Formula & Case & Theory & Remark & Result \\
\hline
reaction step Ta(NH$_{2}$)F$_{2}$(ad) → Ta(HF)(NH)F(ad) over ε-TaN(10$\bar{1}$1) with nitrogen termination & - & harmonic transition-state theory on r2SCAN+rVV10//rev-vdW-DF2 & the same calculation in rev-vdW-DF2 missed its lab check on barriers & log10(k$_{1}$/s⁻¹), forward step, T = 200 °C -9.7; log10(k$_{1}$/s⁻¹), forward step, T = 300 °C -5.6; log10(k$_{1}$/s⁻¹), forward step, T = 400 °C -2.7; log10 k$_{r}$ (s⁻¹) for the reverse reaction at 300 °C 8.0 \\
surface reaction CH$_{3}$C(O)$_{2}$CHC(CH$_{3}$)O_ads → CH$_{3}$C(O)$_{2}$CHC(CH$_{2}$)O_ads + H_ads on single-crystal Ru(10$\bar{1}$5) & - & harmonic transition-state theory on RPBE//rev-vdW-DF2 & - & log10(k$_{1}$/s⁻¹), forward step, T = 200 °C 9.3; log10(k$_{1}$/s⁻¹), forward step, T = 300 °C 9.9; log10(k$_{1}$/s⁻¹), forward step, T = 400 °C 10.3; log10 k$_{b}$ (s⁻¹ per site, unit coverages) at 300 °C 5.0 \\
dissociation of C$_{2}$H$_{5}$* into C$_{2}$H$_{4}$* and H* on the Al-terminated RuAl(100) surface precovered with 9.3 Al atoms/nm² & periodic surface cell of 1.07 square nanometres & harmonic transition-state theory on optB88-vdW//rev-vdW-DF2 & the same calculation in rev-vdW-DF2 missed its lab check on clean surfaces' barriers & log10(k$_{1}$/s⁻¹), forward step, T = 200 °C -3.4; log10(k$_{1}$/s⁻¹), forward step, T = 300 °C -0.7; log10(k$_{1}$/s⁻¹), forward step, T = 400 °C 1.2; log10 k$_{b}$ (s⁻¹ per site, unit coverages) at 300 °C 3.0 \\
surface decomposition of CH$_{3}$CH$_{2}$CH$_{2}$CH$_{2}$* to CH$_{3}$CH$_{2}$CH$_{2}$CH* + H* on the Si termination of tetragonal-phase WSi$_{2}$(112) & - & harmonic transition-state theory on r2SCAN+rVV10//rev-vdW-DF2 & the same calculation in rev-vdW-DF2 missed its lab check on barriers; the barrier may be too low, as DFT didn't follow the whole path & log10(k$_{1}$/s⁻¹), forward step, T = 200 °C -2.3; log10(k$_{1}$/s⁻¹), forward step, T = 300 °C 0.4; log10(k$_{1}$/s⁻¹), forward step, T = 400 °C 2.3; log10 k$_{b}$ (s⁻¹ per site, unit coverages) at 300 °C 2.9 \\
surface decomposition of SiHBr* to SiBr* + H* on the Si termination of tetragonal-phase MoSi$_{2}$(112) & - & harmonic transition-state theory on optB88-vdW//rev-vdW-DF2 & the same calculation in rev-vdW-DF2 missed its lab check on barriers; the barrier may be too low, as DFT didn't follow the whole path & log10(k$_{1}$/s⁻¹), forward step, T = 200 °C 6.5; log10(k$_{1}$/s⁻¹), forward step, T = 300 °C 7.6; log10(k$_{1}$/s⁻¹), forward step, T = 400 °C 8.4 \\
surface reaction cyclo[CCH(O)CH$_{2}$CH$_{2}$CCHCHCH](a) → CCHCHCHCCH$_{2}$CH$_{2}$CHO(a) on the Rh(111) facet & - & harmonic transition-state theory on RPBE//rev-vdW-DF2 & - & log10(k$_{1}$/s⁻¹), forward step, T = 200 °C 5.9; log10(k$_{1}$/s⁻¹), forward step, T = 300 °C 7.2; log10(k$_{1}$/s⁻¹), forward step, T = 400 °C 8.2; log10 k$_{r}$ (s⁻¹) for the reverse reaction at 300 °C 6.5 \\
dissociation of adsorbed CH$_{3}$C(CH$_{2}$)NH$_{2}$ into adsorbed CH$_{3}$C(CH)NH$_{2}$ and H on the Al/Ni-terminated NiAl(110) surface & - & harmonic transition-state theory on r2SCAN+rVV10//rev-vdW-DF2 & the same calculation in rev-vdW-DF2 missed its lab check on barriers & log10(k$_{1}$/s⁻¹), forward step, T = 200 °C 7.9; log10(k$_{1}$/s⁻¹), forward step, T = 300 °C 8.4; log10(k$_{1}$/s⁻¹), forward step, T = 400 °C 8.8; log10 k$_{b}$ (s⁻¹ per site, unit coverages) at 300 °C 7.1; log10 of the reactive uptake coefficient per gas-surface collision at T = 300 °C -0.4 \\
elementary step MoOCl$_{4}$* → MoOCl$_{3}$* + Cl* on NH-covered Mo(110) with 5.3 preadsorbed NH per nm² & periodic surface cell of 1.12 square nanometres & harmonic transition-state theory on rev-vdW-DF2 & this method missed its lab check on clean surfaces' barriers; the layer rearranges into a higher form than its reference, and a lower one may exist; a pose with a barely broken bond is lower; an adsorbed state may be short-lived; it may split as it lands; no saddle, as the path falls straight to the products; may be too fast, as any rise to the separated fragments isn't counted & log10(k$_{1}$/s⁻¹), forward step, T = 200 °C 12.5; log10(k$_{1}$/s⁻¹), forward step, T = 300 °C 12.4; log10(k$_{1}$/s⁻¹), forward step, T = 400 °C 12.4 \\
reaction SiH$_{2}$F(a) → SiH$_{2}$(a) + F(a) on δ-Ni$_{2}$Si(100), Ni termination, b < a < c axis convention & - & harmonic transition-state theory on rev-vdW-DF2 & this method missed its lab check on barriers & log10(k$_{1}$/s⁻¹), forward step, T = 200 °C -0.1; log10(k$_{1}$/s⁻¹), forward step, T = 300 °C 2.2; log10(k$_{1}$/s⁻¹), forward step, T = 400 °C 3.8; log10 k$_{b}$ (s⁻¹ per site, unit coverages) at 300 °C 9.8 \\
dissociation of adsorbed Mo(NH$_{3}$)I into adsorbed Mo(NH$_{2}$)I and H on Mo/N-terminated β-Mo$_{2}$N(001) & - & harmonic transition-state theory on RPBE//rev-vdW-DF2 & - & log10(k$_{1}$/s⁻¹), forward step, T = 200 °C 3.2; log10(k$_{1}$/s⁻¹), forward step, T = 300 °C 4.6; log10(k$_{1}$/s⁻¹), forward step, T = 400 °C 5.7 \\
elementary step CH3CH2C(O)CHCCHCH* + O* → CH3CH2C(O)CHCCHC* + OH* on Ir(211) & - & harmonic transition-state theory on r2SCAN+rVV10//rev-vdW-DF2 & the same calculation in rev-vdW-DF2 missed its lab check on barriers & common logarithm of the rate constant of the forward reaction in s⁻¹ per site, at 200 °C and unit coverages -3.6; common logarithm of the rate constant of the forward reaction in s⁻¹ per site, at 300 °C and unit coverages -0.7; common logarithm of the rate constant of the forward reaction in s⁻¹ per site, at 400 °C and unit coverages 1.4; log10 k$_{b}$ (s⁻¹ per site, unit coverages) at 300 °C -1.5 \\
reaction Pt(MeCp)(CH3)2* → Pt(MeCp)(CH3)* + CH3* on Si-terminated PtSi(011) (axes b < a < c) & - & harmonic transition-state theory on rev-vdW-DF2 & this method missed its lab check on barriers; the barrier may be far too high, as the path may not begin at the reactant's lowest pose & log10(k$_{1}$/s⁻¹), forward step, T = 200 °C 4.9; log10(k$_{1}$/s⁻¹), forward step, T = 300 °C 6.4; log10(k$_{1}$/s⁻¹), forward step, T = 400 °C 7.5; log10 k$_{b}$ (s⁻¹ per site, unit coverages) at 300 °C -4.4 \\
fragmentation of Ta(CH$_{3}$C(CH$_{2}$)CH$_{3}$)I4 into TaI$_{4}$ and CH$_{3}$C(CH$_{2}$)CH$_{3}$ (all adsorbed) on the aluminum-terminated (110) facet of Al$_{3}$Ta & - & harmonic transition-state theory on RPBE//rev-vdW-DF2 & close to its periodic image, so may depend on the cell's size & log10(k$_{1}$/s⁻¹), forward step, T = 200 °C 9.9; log10(k$_{1}$/s⁻¹), forward step, T = 300 °C 10.4; log10(k$_{1}$/s⁻¹), forward step, T = 400 °C 10.8; log10 k$_{b}$ (s⁻¹ per site, unit coverages) at 300 °C -4.2 \\
the reaction Al(C2H5)3* → Al(C2H5)2* + C2H5* on Al/Ir-terminated IrAl(110) & - & harmonic transition-state theory on RPBE//rev-vdW-DF2 & a bond is so stretched that an adsorbate may be little more than its pieces; it probably has a faster way to split; no saddle, as the path falls straight to the products & log10(k$_{1}$/s⁻¹), forward step, T = 200 °C 12.8; log10(k$_{1}$/s⁻¹), forward step, T = 300 °C 12.7; log10(k$_{1}$/s⁻¹), forward step, T = 400 °C 12.6 \\
the reaction SiBrCH3* → SiCH3* + Br* on Si-terminated C54-TiSi2(111) & - & harmonic transition-state theory on RPBE//rev-vdW-DF2 & - & log10(k$_{1}$/s⁻¹), forward step, T = 200 °C 9.6; log10(k$_{1}$/s⁻¹), forward step, T = 300 °C 10.2; log10(k$_{1}$/s⁻¹), forward step, T = 400 °C 10.6; log10 k$_{b}$ (s⁻¹ per site, unit coverages) at 300 °C 10.6 \\
cleavage of hydrogen from surface-bound CH$_{3}$CH$_{2}$CH$_{2}$, with CH$_{3}$CHCH$_{2}$ and H both staying adsorbed, on NiSi$_{2}$(111) terminated by silicon & - & harmonic transition-state theory on RPBE//rev-vdW-DF2 & - & log10(k$_{1}$/s⁻¹), forward step, T = 200 °C -3.3; log10(k$_{1}$/s⁻¹), forward step, T = 300 °C -0.5; log10(k$_{1}$/s⁻¹), forward step, T = 400 °C 1.5; log10 k$_{b}$ (s⁻¹ per site, unit coverages) at 300 °C 5.8 \\
surface reaction C$_{2}$H$_{6}$(ad) → 2 CH$_{3}$(ad) on the Si-terminated (011) face of IrSi (lattice constants b < a < c) & - & harmonic transition-state theory on RPBE//rev-vdW-DF2 & the reactant is unbound in this method, so this means little & log10(k$_{1}$/s⁻¹), forward step, T = 200 °C -8.8; log10(k$_{1}$/s⁻¹), forward step, T = 300 °C -5.0; log10(k$_{1}$/s⁻¹), forward step, T = 400 °C -2.3 \\
H–P bond scission in PH* to give H* and P* on CsCl-structured RuSi(110) with mixed Ru/Si termination & - & harmonic transition-state theory on rev-vdW-DF2 & this method missed its lab check on barriers & log10(k$_{1}$/s⁻¹), forward step, T = 200 °C 13.0; log10(k$_{1}$/s⁻¹), forward step, T = 300 °C 13.1; log10(k$_{1}$/s⁻¹), forward step, T = 400 °C 13.1; log10 k$_{b}$ (s⁻¹ per site, unit coverages) at 300 °C 11.5 \\
the reaction RhH(CO)2* → Rh(CO)2* + H* on Al/Rh-terminated RhAl(110) & - & harmonic transition-state theory on RPBE//rev-vdW-DF2 & - & log10(k$_{1}$/s⁻¹), forward step, T = 200 °C 11.7; log10(k$_{1}$/s⁻¹), forward step, T = 300 °C 12.0; log10(k$_{1}$/s⁻¹), forward step, T = 400 °C 12.2; log10 k$_{b}$ (s⁻¹ per site, unit coverages) at 300 °C 9.7 \\
cleavage of fluorine from surface-bound SiH$_{2}$F$_{2}$, with SiH$_{2}$F and F both staying adsorbed, on CoSi$_{2}$(111) terminated by silicon & - & harmonic transition-state theory on RPBE//rev-vdW-DF2 & - & log10(k$_{1}$/s⁻¹), forward step, T = 200 °C 0.0; log10(k$_{1}$/s⁻¹), forward step, T = 300 °C 2.0; log10(k$_{1}$/s⁻¹), forward step, T = 400 °C 3.4; log10 k$_{b}$ (s⁻¹ per site, unit coverages) at 300 °C 1.7; log10 of the reactive uptake coefficient per gas-surface collision at T = 300 °C -14.2 \\